DFT results

1. WAs2 (C2/m), Se substituting for W, 1 in 12: MACE-MPA-0 (machine-learned potential) ΔE_sub 2.40 eV
2. rhombohedral In₃Al₂N₂P₃ (R3m), (11-20) surface, thickness t = 3.8 Å: rMS-RPBEl (remark: doubtful: it includes the strain energy of another functional's geometry) surface energy γ 0.53 J m⁻²
3. LiNbO3-type ZnGeO₃ (R3c), cadmium at the zinc position (Cd_Zn), 1 of 8 replaced: DD-PBE0 computed maximum bandgap in the neighbourhood of the Fermi energy 4.077 eV, computed HOMO-LUMO energy gap ΔEHL 4.077 eV
4. Rb2TeCl2Br4 (I4/m), (101) surface, 6.1 Å film: DFT-PBEsol electron affinity 3.76 eV
5. monoclinic HfTiW₂As₄ (Cm): PET-OMAD-S (machine-learned potential) formation energy per atom -0.47 eV per atom
6. Ba2AgZn3Sb4 (C222), Sn substituting for Sb (site 1 of 3), 1 in 12: DFT-HSE06 near-Fermi-level density of states (DOS, window half-width ≈ 0.4 eV) 0.198 states/eV per atom
7. trigonal Y₂Zn₆Ge₃ (P31m): DFT-PBEsol near-Fermi-level density of states (DOS, window half-width ≈ 0.4 eV) 0.180 states/eV per atom
8. orthorhombic SrPdIn₂Ga₂ (Cmc2₁): DFT (LDA) formation energy per atom -0.51 eV per atom
9. rhombohedral Pt₃Cu₄ (R3m), (11-20) surface, thickness t = 5.3 Å: DFT-PBEsol surface energy γ 2.17 J m⁻²
10. trigonal Ru₂Co₃Ni₅ (P3m1): DFT-r2SCAN near-Fermi-level density of states (DOS, window half-width ≈ 0.4 eV) 1.106 states/eV per atom, spin polarisation in the vicinity of the Fermi level -37.57 %, maximum site-projected spin moment 2.019 μ_B
11. trigonal CaZnSbH (P3m1): DFT-r2SCAN lattice parameter a 4.331 Å, unit-cell parameter c 4.828 Å
12. hexagonal Sc₃RuGa₂Al₃ (P-62m): DFT-PBEsol incompressibility 106 GPa
13. BaZrO3 (R-3c), Hf substituting for Zr, 1 in 6: DFT-r2SCAN computed maximum bandgap in the neighbourhood of the Fermi energy 3.797 eV, computed HOMO-LUMO energy gap ΔEHL 3.797 eV; vs measured: undoped BaZrO3 (cubic perovskite, Pm-3m): band gap = 5.3 eV
14. hexagonal LaNbSi₃ (P6₃/mmc), neutral niobium self-interstitial (Nbᵢ), vs. pure elements, 30 atoms/cell: DFT (LDA) (remark: doubtful: it includes the strain energy of another functional's geometry) defect formation enthalpy ΔHf 3.29 eV
15. tetragonal NbWO₄ (I4₁md): DFT-r2SCAN formation energy per atom -2.41 eV per atom
16. SnGeSeTe (Pm), neutral Te-on-Sn antisite, 32-atom cell, from the pure elements: DFT-r2SCAN (remark: doubtful: it includes the strain energy of another functional's geometry) defect formation enthalpy ΔHf 1.46 eV
17. trigonal Ga₄TeSe₂S (P3m1), antimony at the sulfur position (Sb_S), 1 of 4 replaced: PBE0 (remark: doubtful) computed maximum bandgap in the neighbourhood of the Fermi energy 0.874 eV, net spin magnetisation per cell 0.500 μ_B, maximum site-projected spin moment 0.129 μ_B
18. orthorhombic Ta₅Si₃ (Fmmm), platinum at the silicon position (Pt_Si) (10-fold site), 1 of 12 replaced: DFT (LDA) near-Fermi-level density of states (DOS, window half-width ≈ 0.4 eV) 0.360 states/eV per atom
19. triclinic Sb₂S₃ (P-1), freestanding sheet, N = 2 layers: r2SCAN+D3(BJ) electron band mass 0.71 m_0
20. tetragonal TiIrCoAl (P4mm), (1 1 0) surface, thickness t = 8.5 Å: HSE03 near-Fermi-level density of states (DOS, window half-width ≈ 0.2 eV) 0.277 states/eV per atom
21. tetragonal Cu₂InAlTe₄ (I-4): TM computed maximum bandgap in the neighbourhood of the Fermi energy 0.793 eV, computed HOMO-LUMO energy gap ΔEHL 0.793 eV
22. monoclinic ScCu₂InO₄ (C2/m), cadmium at the scandium position (Cd_Sc), 1 of 4 replaced: r2SCAN+D3(BJ) net spin magnetisation per cell 1 μ_B, maximum site-projected spin moment 0.163 μ_B
23. Co₃PtPd₂, film with its surfaces parallel to the (100) planes, approximately 11 Å thick, indexed in the ordered unit cell, with Ni on the outermost Pd sites: DFT-r2SCAN net magnetic moment μ 1.28 μB per atom
24. tetragonal Hf₃Zn₂ (P4/mmm), (1 1 0) surface, thickness t = 4.6 Å: DFT-r2SCAN near-Fermi-level density of states (DOS, window half-width ≈ 0.2 eV) 0.963 states/eV per atom
25. orthorhombic Cs₂Li₂HfSe₄ (C222): DFT-HSE06 computed maximum bandgap in the neighbourhood of the Fermi energy 3.484 eV, computed HOMO-LUMO energy gap ΔEHL 3.484 eV
26. Hf3Ti2W3C4 (P3m1): DFT-r2SCAN near-Fermi-level density of states (DOS, window half-width ≈ 0.4 eV) 0.718 states/eV per atom
27. monoclinic Ni₂BiSbAsP (P2₁): PET-OMat-S (machine-learned potential) GH 40.70 GPa, E_Hill 107.5 GPa, ω_max(Γ) of the simulation cell 289.3 cm-1, Ni₂BiSbAs₂–Ni₂BiSbP₂ mixing energy (P21 endmembers as reference) 13.96 meV/atom, Poisson's ratio (Voigt–Reuss–Hill average) 0.320, polycrystalline longitudinal elastic wave velocity vl 4.287 km/s
28. Mn2RhGa (F-43m), Ge substituting for Ga, 1 in 8: DFT-PBEsol (remark: not the ground state; doubtful) lattice parameter a 5.847 Å, ⟨d⟩ from the doped site to its 8 NNs 2.517 Å, relative change in mean atomic volume -5.378 %
29. hexagonal SrAgP (P6₃/mmc), (11-20) surface, thickness t = 6.5 Å: DFT-r2SCAN electron affinity 3.71 eV
30. orthorhombic Ga₃P₂As (Pmn2₁), neutral gallium monovacancy (V_Ga) (next to 1 As and 3 P), vs. pure elements, 24 atoms/cell: DFT (LDA) (remark: doubtful: it includes the strain energy of another functional's geometry) defect formation enthalpy ΔHf 4.10 eV
31. tetragonal V₅Se₄ (I4/m): DFT-HSE06 near-Fermi-level density of states (DOS, window half-width ≈ 0.4 eV) 0.476 states/eV per atom
32. orthorhombic Pd₅Cu₂Sb (Fmmm): DFT (LDA) near-Fermi-level density of states (DOS, window half-width ≈ 0.4 eV) 0.537 states/eV per atom